compound & space group & case & theory & remark & result \\
\hline
Zr4ZnInC2 & P-6m2 & - & GGA-PBEsol & - & density of electronic states g(E) within roughly 0.2 eV on either side of the Fermi level 0.670 states/eV per atom \\
La4HfAs5 & I4 & (100) facet, film thickness 9.4 Å & MS1 & - & density of electronic states g(E) within roughly 0.2 eV on either side of the Fermi level 0.372 states/eV per atom \\
ZrPd2Cu & Pmmn & (100) facet, film thickness 9.1 Å & HSE & - & density of electronic states g(E) within roughly 0.2 eV on either side of the Fermi level 0.435 states/eV per atom \\
Ta2AlC & R3m & (11-20) facet, film thickness 6.1 Å & r2SCAN+D3(BJ)-ATM+SOC & - & density of electronic states g(E) within roughly 0.2 eV on either side of the Fermi level 0.478 states/eV per atom \\
LaScRhSi2 & I-4m2 & (100) facet, film thickness 6.2 Å & HISS & - & density of electronic states g(E) within roughly 0.2 eV on either side of the Fermi level 0.404 states/eV per atom \\
Pd4Ge & Cmmm & (100) surface, 6.0 Å film & mBEEF & doubtful & density of electronic states g(E) within roughly 0.2 eV on either side of the Fermi level 0.505 states/eV per atom \\
YZrZn2 & P4/mmm & - & MS-PBEl & - & density of electronic states g(E) within roughly 0.2 eV on either side of the Fermi level 0.783 states/eV per atom; average electron speed at the Fermi level 2.438 10⁵ m/s \\
HfTaSi & - & slab cut parallel to the (100) plane, about 11 Å thick, orientation given in the ordered crystal's axes, with molybdenum in place of the outermost tantalum & BEEF-vdW & - & density of electronic states g(E) within roughly 0.2 eV on either side of the Fermi level 0.659 states/eV per atom \\
Ti2Ru3Ni2Al3 & P4mm & (110) facet, film thickness 6.4 Å & HSE & - & density of electronic states g(E) within roughly 0.2 eV on either side of the Fermi level 0.497 states/eV per atom \\
Y2Pd6B & R-3m & (10-11) facet, film thickness 9.7 Å & GGA-PBEsol & doubtful & density of electronic states g(E) within roughly 0.2 eV on either side of the Fermi level 0.321 states/eV per atom \\
Hf2Zr3N5 & I4/mmm & (110) facet, film thickness 9.1 Å & r2SCAN+SOC & - & density of electronic states g(E) within roughly 0.2 eV on either side of the Fermi level 0.369 states/eV per atom \\
Ru4CuAl5 & P4/m & - & r²SCAN & - & density of electronic states g(E) within roughly 0.2 eV on either side of the Fermi level 0.267 states/eV per atom \\
Hf5Co4Zn & P4/mmm & (110) facet, film thickness 4.4 Å & HISS & - & density of electronic states g(E) within roughly 0.2 eV on either side of the Fermi level 0.294 states/eV per atom; spin polarization near EF -5.00 %; largest atomic spin magnetic moment 1.561 μ_B \\
CaAg2In & Fm-3m & (110) facet, film thickness 7.3 Å & HSEsol & doubtful & density of electronic states g(E) within roughly 0.2 eV on either side of the Fermi level 0.369 states/eV per atom \\
ZrTi4Ir & C2/m & (010) facet, film thickness 4.5 Å & SG4 & - & density of electronic states g(E) within roughly 0.2 eV on either side of the Fermi level 1.517 states/eV per atom \\
CoCuIn3 & P3m1 & - & vdW-DF3-opt1 & - & density of electronic states g(E) within roughly 0.2 eV on either side of the Fermi level 0.390 states/eV per atom \\
SnTe2 & P-3m1 & (10-10) facet, film thickness 11.1 Å & optPBE-vdW & - & density of electronic states g(E) within roughly 0.2 eV on either side of the Fermi level 0.727 states/eV per atom \\
Nb8Ir & I4/mmm & (100) facet, film thickness 19.4 Å & vdW-DF2 & - & density of electronic states g(E) within roughly 0.2 eV on either side of the Fermi level 0.957 states/eV per atom \\
Mg3Y3Ir2Au & P-62m & (10-10) facet, film thickness 19.1 Å & r²SCAN & - & density of electronic states g(E) within roughly 0.2 eV on either side of the Fermi level 0.580 states/eV per atom \\
PdNi4 & - & slab cut parallel to the (110) plane, roughly 9 Å in thickness, a {100} face of the cubic parent, outermost palladium substituted with gold & r²SCAN & - & density of electronic states g(E) within roughly 0.2 eV on either side of the Fermi level 1.193 states/eV per atom; spin polarization near EF -75.45 %; largest atomic spin magnetic moment 0.790 μ_B \\
Nb2Mo3 & P4/mmm & - & MS1 & - & density of electronic states g(E) within roughly 0.2 eV on either side of the Fermi level 0.592 states/eV per atom \\
HfPdZn4 & P4/mmm & - & LDA & - & density of electronic states g(E) within roughly 0.2 eV on either side of the Fermi level 0.461 states/eV per atom \\
ScMnGe & P-62m & (10-10) facet, film thickness 11.3 Å & HSE & - & density of electronic states g(E) within roughly 0.2 eV on either side of the Fermi level 0.433 states/eV per atom; spin polarization near EF -40.08 %; largest atomic spin magnetic moment 4.014 μ_B \\
NbPt2 & Immm & - & LDA (VWN) & - & density of electronic states g(E) within roughly 0.2 eV on either side of the Fermi level 0.555 states/eV per atom; average electron speed at the Fermi level 6.105 10⁵ m/s \\
IrPd3As8 & R-3 & (0001) facet, film thickness 10.4 Å & r²SCAN & - & density of electronic states g(E) within roughly 0.2 eV on either side of the Fermi level 0.481 states/eV per atom \\
Pt5Al & C2/m & (100) facet, film thickness 5.7 Å & HISS & - & density of electronic states g(E) within roughly 0.2 eV on either side of the Fermi level 0.430 states/eV per atom \\
Fe5PtPdNi3 & P4mm & - & PBEsol+SOC & - & density of electronic states g(E) within roughly 0.2 eV on either side of the Fermi level 0.733 states/eV per atom; largest atomic spin magnetic moment 2.735 μ_B; largest magnitude of the atomic orbital moment μL 0.053 μ_B \\
V2MoAu & P4/nmm & (001) facet, film thickness 12.3 Å & r2SCAN+SOC & - & density of electronic states g(E) within roughly 0.2 eV on either side of the Fermi level 0.808 states/eV per atom \\
CaYPt2 & Amm2 & (110) surface, 10.0 Å film & GGA-PBEsol & - & density of electronic states g(E) within roughly 0.2 eV on either side of the Fermi level 0.478 states/eV per atom \\
Pd2AuCuSn4 & - & slab cut parallel to the (10-10) plane, thickness ~11 Å, Pb replacing the outermost Sn atoms & HISS+SOC & - & density of electronic states g(E) within roughly 0.2 eV on either side of the Fermi level 0.395 states/eV per atom \\
2H-TaS2 & P63/mmc & sheet, 2 layers & r²SCAN & doubtful: the average over energy may be far from the value at the Fermi level itself, and can even change the other way & density of electronic states g(E) within roughly 0.2 eV on either side of the Fermi level 0.758 states/eV per atom \\
Sc4CNO2 & I4/mmm & - & LDA & - & density of electronic states g(E) within roughly 0.2 eV on either side of the Fermi level 0.191 states/eV per atom \\